| compound | symmetry | theory | energy of mixing from Li3TaNb2Co3Al3 and Li3Nb2VCo3Al3 in the Cc structure [meV/atom] |
|---|---|---|---|
| Al₆Co₆VNb₄TaLi₆ | P1 | r2SCAN+rVV10 | 1.058 |